{"compound": "trigonal Tl2MgTe2", "space_group": "P-3m1", "method": "r²SCAN+rVV10", "ΔEf [eV atom⁻¹]": -0.6}
{"compound": "Fe2Al3Si", "space_group": "Fd-3m", "method": "DFT (r2SCAN)", "ΔEf [eV atom⁻¹]": -0.3}
{"compound": "tetragonal Sc2Fe", "space_group": "I4/mmm", "method": "DFT (r2SCAN)", "ΔEf [eV atom⁻¹]": 0.0}
{"compound": "MnH2F4", "space_group": "Fdd2", "method": "r²SCAN+U+rVV10", "ΔEf [eV atom⁻¹]": -2.2}
{"compound": "tetragonal LiAgAl2S4", "space_group": "I-4", "method": "DFT (r2SCAN)", "ΔEf [eV atom⁻¹]": -1.2}
{"compound": "NaY2InS4", "space_group": "P2/m", "method": "r²SCAN+rVV10", "ΔEf [eV atom⁻¹]": -1.9}
{"compound": "CrAsS4", "space_group": "C2/m", "method": "DFT (PBE)", "ΔEf [eV atom⁻¹]": -0.3}
{"compound": "triclinic SiB2O5", "space_group": "P1", "method": "DFT (r2SCAN)", "ΔEf [eV atom⁻¹]": -2.7}
{"compound": "hexagonal LaIrSbH2", "space_group": "P6_3/mmc", "method": "DFT (r2SCAN)", "ΔEf [eV atom⁻¹]": -0.8}
{"compound": "tetragonal AgPN2", "space_group": "I-42d", "method": "r²SCAN+rVV10", "ΔEf [eV atom⁻¹]": -0.2}
{"compound": "TaV2Si", "space_group": "P42/mmc", "method": "DFT (r2SCAN)", "ΔEf [eV atom⁻¹]": -0.4}
{"compound": "triclinic Ag3F13", "space_group": "P-1", "method": "DFT (PBE)", "ΔEf [eV atom⁻¹]": -0.7}
{"compound": "orthorhombic ferric oxide (Fe2O3)", "space_group": "Ima2", "method": "r²SCAN+U", "ΔEf [eV atom⁻¹]": -1.6, "experiment": "Fe2O3 (trigonal, R-3c): formation enthalpy = -822.2 kJ/mol (293 K)"}
{"compound": "monoclinic FeSnF8", "space_group": "C2/m", "method": "r²SCAN+U", "ΔEf [eV atom⁻¹]": -2.3}
{"compound": "tetragonal LaB2C2", "space_group": "P4/mbm", "method": "DFT (PBE)", "ΔEf [eV atom⁻¹]": -0.4}
{"compound": "Mn3Ta6O11", "space_group": "P-3m1", "method": "r²SCAN+U", "ΔEf [eV atom⁻¹]": -2.4}
{"compound": "scheelite-type PbWO4", "space_group": "I41/a", "method": "DFT (r2SCAN)", "ΔEf [eV atom⁻¹]": -2.1, "experiment": "formation enthalpy = -1121.3 kJ/mol (tetragonal, 298 K)"}
{"compound": "monoclinic TaV2Al3Si3", "space_group": "C2", "method": "DFT (PBE)", "ΔEf [eV atom⁻¹]": -0.3}
{"compound": "orthorhombic CsMnTcF6", "space_group": "Imma", "method": "DFT (r2SCAN)", "ΔEf [eV atom⁻¹]": -2.7}
{"compound": "monoclinic Na5GaGe2", "space_group": "P2_1/m", "method": "DFT (r2SCAN)", "ΔEf [eV atom⁻¹]": -0.2}
{"compound": "rhombohedral KCu3As2", "space_group": "R-3m", "method": "HSE06+D3", "ΔEf [eV atom⁻¹]": -0.1}
{"compound": "monoclinic Pt5P2", "space_group": "C2/c", "method": "DFT (PBE)", "ΔEf [eV atom⁻¹]": -0.2}
{"compound": "rhombohedral KTi4CO4", "space_group": "R-3m", "method": "DFT (r2SCAN)", "ΔEf [eV atom⁻¹]": -2.3}
{"compound": "orthorhombic potassium selenide (K2Se)", "space_group": "Pnma", "method": "r²SCAN+rVV10", "ΔEf [eV atom⁻¹]": -1.3, "experiment": "K2Se (cubic, Fm-3m): formation enthalpy = -375 kJ/mol"}
{"compound": "orthorhombic K2ZnTe2", "space_group": "Imm2", "method": "DFT (r2SCAN)", "ΔEf [eV atom⁻¹]": -0.9}
{"compound": "tetragonal silver indium sulfide", "method": "DFT (r2SCAN)", "ΔEf [eV atom⁻¹]": -0.6}
{"compound": "Re2IrGa", "space_group": "Cmcm", "method": "DFT (r2SCAN)", "ΔEf [eV atom⁻¹]": 0.0}
{"compound": "monoclinic CoMnF6", "space_group": "P2/c", "method": "r²SCAN+U", "ΔEf [eV atom⁻¹]": -2.4}
{"compound": "monoclinic LuHfNbO6", "space_group": "Cm", "method": "DFT (r2SCAN)", "ΔEf [eV atom⁻¹]": -3.5}
{"compound": "trigonal Cr3Se3Br2Cl", "space_group": "P31m", "method": "r²SCAN+rVV10", "ΔEf [eV atom⁻¹]": -1.0}
{"compound": "cubic TcSi", "space_group": "Pm-3m", "method": "r²SCAN+rVV10", "ΔEf [eV atom⁻¹]": -0.4}
{"compound": "orthorhombic Ta4Os2B3", "space_group": "Pmma", "method": "DFT (PBE)", "ΔEf [eV atom⁻¹]": -0.5}